At the PBEsol on HSE06 geometries level, La on Hf's site next to interstitial Cu in monoclinic HfO2 (P21/c) (charge +1, spin 1/2, about C1 symmetry, nucleus: O with 1 Cu at 1.91 Å, 2 Hf at 2.14 to 2.15 Å and 1 La at 2.42 Å, 1.91 Å from the atom with the most spin) shows a ¹⁷O isotropic hyperfine coupling constant of -23.3 MHz, an anisotropic ¹⁷O hyperfine coupling constant b (A∥ = a + 2b) of -18.6 MHz and a Voronoi spin population of the atom of 0.112 electrons.
According to DD-PBE0 on HSE06 geometries, P on Si's site next to P on Si's site in HfSiO4 (I41/amd) (charge +1, spin 1/2, about C1 symmetry, nucleus: O with 1 P at 1.68 Å and 2 Hf at 2.13 to 2.15 Å, 1.68 Å from the atom with the most spin) (remark: this charge is never the stable one) has a ¹⁷O isotropic hyperfine coupling constant of -151 MHz, an anisotropic ¹⁷O hyperfine coupling constant b (A∥ = a + 2b) of -27.4 MHz, an oxygen-17 quadrupole coupling constant (QCC) of -4.13 MHz and a Voronoi spin population of the atom of 0.171 electrons.
At the HSE level, the complex formed by Li on the Ga site and Ti on the Ga site in monoclinic Ga2O3 (charge +1, spin 1, on the Ga site with 4 O at a mean 1.84 Å and the Ga site with 6 O at a mean 2.00 Å, about C1 symmetry, nucleus: O with 3 Ga at 1.85 to 2.01 Å, 3.93 Å from the atom with the most spin) shows a ¹⁷O isotropic hyperfine coupling constant of -21.1 MHz, an anisotropic ¹⁷O hyperfine coupling constant b (A∥ = a + 2b) of -14.3 MHz, an oxygen-17 quadrupole coupling constant (QCC) of 2.68 MHz, an EFG asymmetry parameter η of 0.13, a Voronoi spin population of the atom of 0.164 electrons and an atomic s spin population ρs (PAW sphere) of 0.006 electrons.
At the DD-PBE0 on HSE06 geometries level, the complex formed by N on the O site and Cu in an interstitial position in alpha-Al2O3 (R-3c) (charge +3, spin 3/2, about C1 symmetry, nucleus: O with 4 Al at 1.90 to 2.12 Å and 1 Cu at 1.91 Å, 2.73 Å from the atom with the most spin) shows a ¹⁷O isotropic hyperfine coupling constant of -15.1 MHz, an anisotropic ¹⁷O hyperfine coupling constant b (A∥ = a + 2b) of -10.4 MHz, an oxygen-17 quadrupole coupling constant (QCC) of -3.49 MHz and a Voronoi spin population of the atom of 0.164 electrons.
According to PBEsol on HSE06 geometries, the complex formed by Ge on the Zr site and Ta on the Zr site in monoclinic ZrO2 (charge 0, spin 1/2, about C1 symmetry, nucleus: O with 1 Ta at 2.07 Å and 2 Zr at 2.12 to 2.20 Å, 2.61 Å from the atom with the most spin) (remark: this charge is never the stable one) has a ¹⁷O isotropic hyperfine coupling constant of -41.6 MHz, an anisotropic ¹⁷O hyperfine coupling constant b (A∥ = a + 2b) of -7.51 MHz, an oxygen-17 quadrupole coupling constant (QCC) of -1.10 MHz and a Voronoi spin population of the atom of 0.063 electrons.
According to PBEsol on HSE06 geometries, Be on the In site in bixbyite In2O3 (Ia-3) (charge 0, spin 1/2, on the In site with 6 O at a mean 2.19 Å, about C1 symmetry, nucleus: O with 4 In at 2.16 to 2.28 Å, 2.62 Å from the atom with the most spin) (remark: a lower, rearranged state exists) has a ¹⁷O isotropic hyperfine coupling constant of -9.94 MHz, an anisotropic ¹⁷O hyperfine coupling constant b (A∥ = a + 2b) of -24.5 MHz, an oxygen-17 quadrupole coupling constant (QCC) of -1.75 MHz and a Voronoi spin population of the atom of 0.153 electrons.
At the PBEsol on HSE06 geometries level, the complex formed by La on the Zr site and an O monovacancy in ZrSiO4 (I4_1/amd) (charge -2, spin 1/2, about Cs symmetry, nucleus: O with 1 Si at 1.60 Å, 1 Zr at 2.15 Å and 1 La at 2.39 Å, 2.15 Å from the atom with the most spin) shows a ¹⁷O isotropic hyperfine coupling constant of 5.88 MHz, an anisotropic ¹⁷O hyperfine coupling constant b (A∥ = a + 2b) of -1.16 MHz, an oxygen-17 quadrupole coupling constant (QCC) of -3.25 MHz and a Voronoi spin population of the atom of 0.041 electrons.
According to PBEsol on HSE06 geometries, the complex formed by La on the Hf site and Mg on the Hf site in ordered Hf0.5Zr0.5O2 (Pc) (polar orthorhombic phase, Hf and Zr in alternate (001) planes, charge 0, spin 1/2, about C1 symmetry, nucleus: O with 2 Hf at 2.08 to 2.14 Å, 1 O at 2.15 Å and 1 Zr at 2.22 Å, 2.15 Å from the atom with the most spin) (remark: a lower, rearranged state exists) has a ¹⁷O isotropic hyperfine coupling constant of -42.3 MHz, an anisotropic ¹⁷O hyperfine coupling constant b (A∥ = a + 2b) of -57.6 MHz, an oxygen-17 quadrupole coupling constant (QCC) of -4.87 MHz and a Voronoi spin population of the atom of 0.366 electrons.
According to DD-PBE0 on HSE06 geometries, Hf on Si's site next to Sn on Si's site in α-quartz SiO2 (P3221) (charge +1, spin 1/2, about C1 symmetry, nucleus: O with 1 Si at 1.62 Å and 1 Hf at 1.92 Å, 2.56 Å from the atom with the most spin) has a ¹⁷O isotropic hyperfine coupling constant of -14.4 MHz, an anisotropic ¹⁷O hyperfine coupling constant b (A∥ = a + 2b) of -5.48 MHz, an oxygen-17 quadrupole coupling constant (QCC) of -2.98 MHz and a Voronoi spin population of the atom of 0.028 electrons.
According to HSE, Zn on the Ge site in rutile GeO2 (P4_2/mnm) (charge 0, spin 1, about Cs symmetry, nucleus: O with 2 Ge at 1.87 to 1.91 Å and 1 Zn at 1.97 Å, 3.07 Å from the atom with the most spin) has a ¹⁷O isotropic hyperfine coupling constant of -22.5 MHz, an anisotropic ¹⁷O hyperfine coupling constant b (A∥ = a + 2b) of -28.3 MHz, an oxygen-17 quadrupole coupling constant (QCC) of 10.5 MHz, an EFG asymmetry parameter η of 0.49, a Voronoi spin population of the atom of 0.344 electrons and an atomic s spin population ρs (PAW sphere) of 0.008 electrons.